DFT results

r2SCAN + SOC predicts that Pb2Bi2O7 (space group Cm) has a r2SCAN gap with the coupling of 1.11 eV.
hybrid DFT (HSE06) gives orthorhombic K2LiAgTe2 (space group Ibam, #72) a computed least direct gap of 2.40 eV, a computed band gap with spin-orbit coupling of 2.19 eV and a computed least direct gap with spin-orbit coupling of 2.19 eV.
DFT (r2SCAN) predicts that cubic TiMnCoRh (space group F-43m, #216) has an interband ε2 (0.5 eV) of 50, an interband ε2 (0.75 eV) of 24, an interband ε2 (1 eV) of 15, an interband ε2 (1.25 eV) of 15, an interband ε2 (1.5 eV) of 17 and an interband ε2 (2 eV) of 33.
r2SCAN+rVV10 predicts that triclinic C14H30N2O14 (space group P-1, #2) has a mean Bader charge (C) of 0.76 e, a mean Bader charge (H) of 0.30 e, a mean Bader charge (O) of -1.25 e and a mean Bader charge (N) of -1.10 e.
DFT (r2SCAN) predicts that tetragonal CuBeP (space group P4/nmm, #129) has an energy above hull of 15 meV/atom, a cohesive energy of 3.92 eV/atom and a density of 4.60 g/cm³.
r2SCAN+rVV10 gives rhombohedral NaLaTeS (space group R-3m, #166) an electrons per atom (filled shells, La 5d) of 1.7, an electrons per atom (filled shells, La 4f) of 0.2, a band centre from the valence band top (filled shells, La 4f) of -1.16 eV, an electrons per atom (filled shells, Te 5s) of 1.8, a band centre from the valence band top (filled shells, Te 5s) of -9.52 eV and an electrons per atom (filled shells, Te 5p) of 5.0.
r2SCAN+U shifted to the HSE06 gap gives tetragonal Sr2CrHfO6 (space group I4/m, #87) a computed onset above band gap of 0.75 eV, an onset of direct absorption at 10 per μm of 3.39 eV, a direct absorption at 589 nm of 0.011 per μm and an efficiency of an ideal solar cell 0.5 μm thick by direct absorption of 6.6 %.
DFT (r2SCAN) predicts that monoclinic Ca2PdGa2 (space group C2/m, #12) has a shear modulus of 22.3 GPa, a Young's modulus of 59.1 GPa, a Poisson ratio of 0.32, a density of 4.78 g/cm³, a hydrostatic bulk modulus of 54.7 GPa and a universal anisotropy index of 0.43.
DFT (r2SCAN) predicts that orthorhombic Co3Rh (space group Pmm2, #25) has a states at the Fermi level of 0.65 per eV per atom.
DFT (r2SCAN) predicts that cubic V6MnGa (space group Pm-3, #200) has a states at the Fermi level per eV per atom of its element (V 3d) of 0.57, a states at the Fermi level per eV per atom of its element (Mn 3d) of 0.52, a states at the Fermi level per eV per atom of its element (Ga 4s) of 0.012 and a states at the Fermi level per eV per atom of its element (Ga 4p) of 0.069.
r2SCAN+rVV10 gives orthorhombic KTl2AuO2 (space group Pnnm, #58) an electrons per atom (filled shells, Au 5d) of 9.4, a band centre from the valence band top (filled shells, Au 5d) of -2.82 eV, an electrons per atom (filled shells, O 2p) of 5.0 and a band centre from the valence band top (filled shells, O 2p) of -2.55 eV.
DFT (r2SCAN) predicts that rhombohedral Y8NiSe3S4 (space group R-3m, #166) has a width of hyperbolic range of 0.00 eV and a mean interband ε2 from 800 to 2500 nm of 27.
DFT (r2SCAN) gives Cr2Mn3Ga (space group P4/mmm) a mean interband ε2 from 800 to 2500 nm of 30.
DFT (r2SCAN) predicts that orthorhombic HfO2 (space group Pca2_1, #29) has a hole mass (along a) of 1.2 m_e, a hole mass (along c) of 2.6 m_e and a hole mass (along b) of 6.6 m_e.
r2SCAN+rVV10 gives monoclinic SrZr4Te8 (space group C2/m, #12) a computed band gap with spin-orbit coupling of 0.00 eV.
DFT (r2SCAN) predicts that triclinic KNaCuSi4O10 (space group P-1, #2) has a formation energy of -2.61 eV per atom.
DFT (r2SCAN) predicts that orthorhombic BaCuCmS3 (space group Cmcm, #63) has a sizes of spin moments (with spin-orbit coupling, Cm) of 6.47 μB.
DFT (r2SCAN) gives hexagonal Au6Ga2Al (space group P-62m, #189) an electrons per atom (filled shells, Al 3p) of 2.5 and a band centre from the Fermi level (filled shells, Al 3p) of -4.72 eV.
DFT (r2SCAN) predicts that orthorhombic ScCoSi3 (space group Cmmm, #65) has a states at the Fermi level per eV per atom of its element (Sc 3d) of 0.61, a states at the Fermi level per eV per atom of its element (Co 3d) of 0.73 and a states at the Fermi level per eV per atom of its element (Si 3p) of 0.19.
DFT (r2SCAN) predicts that rhombohedral Sc2PTe (space group R3m, #160) has a wavelength (dip in reflectance) of 610 nm and a reflectance (dip in reflectance) of 35 %.
r2SCAN+rVV10 gives monoclinic C17H15NS (space group P2_1, #4) a computed band gap of 2.68 eV.
DFT (r2SCAN) predicts that monoclinic Rb3KBi2O5 (space group Cm, #8) has an electron mass (at 18° from [101]) of 0.97 m_e, an electron mass (at 5° from [10−1]) of 1.4 m_e and an electron mass (along b) of 2.5 m_e.
DFT (r2SCAN) gives La2OS2 (space group Pnma) an elastic constant (C44) of 24.7 GPa, an elastic constant (C55) of 28.0 GPa and an elastic constant (C66) of 23.8 GPa.
r2SCAN+U gives CuV6O15 (space group P-1) a volume of 11.9 Å³ per atom.
DFT (r2SCAN) predicts that cubic ScNiZnAl (space group F-43m, #216) has an interband ε2 (0.5 eV) of 5.0, an interband ε2 (0.75 eV) of 30, an interband ε2 (1 eV) of 44, an interband ε2 (1.25 eV) of 36, an interband ε2 (1.5 eV) of 27 and an interband ε2 (2 eV) of 14.
DFT (r2SCAN) gives orthorhombic ZrNiIn2 (space group Cmcm, #63) a nearest neighbours (Ni–In) of 2.59 Å and a nearest neighbours (Zr–Ni) of 2.82 Å.
DFT (r2SCAN) gives K4SrU3O12 (space group Im-3m) an elastic constant (C11) of 222 GPa, an elastic constant (C12) of 45.0 GPa and an elastic constant (C44) of 31.8 GPa.
r2SCAN + SOC gives tetragonal MoFe2Ni (space group I-4m2, #119) a magnetic anisotropy constant of -0.35 MJ/m³, a magnetic anisotropy energy of -0.054 meV per magnetic atom and a spin magnetisation of 0.88 T.
r2SCAN+rVV10 shifted to the HSE06 gap predicts that C18H17ClFNOS (space group P21) has a refractive index at 589 nm (along b) of 1.75, a refractive index at 589 nm (at 33° from c) of 1.76 and a refractive index at 589 nm (at 54° from a) of 1.86.
r2SCAN+rVV10 predicts that rhombohedral LiAuI2 (space group R-3m, #166) has an energy above hull of 104 meV/atom, a cohesive energy of 2.69 eV/atom, a density of 5.77 g/cm³ and a formation energy with spin-orbit coupling of -0.571 eV/atom.
DFT (r2SCAN) gives tetragonal Ce2Ni2In (space group P4/mbm, #127) an interband ε2 (3 eV) of 19 and an interband ε2 (5 eV) of 7.9.
DFT (r2SCAN) predicts that cubic Sr12Au6In (space group Im-3, #204) has a unscreened plasma energy of free electrons of 1.73 eV, a lowest plasmon of 8.26 eV, a plasmonic quality −ε1/ε2 at 633 nm of 0.33, a sunlight absorbed by an opaque piece of 43 %, a daylight through a 10 nm film of 44 % and a mean interband ε2 from 800 to 2500 nm of 31.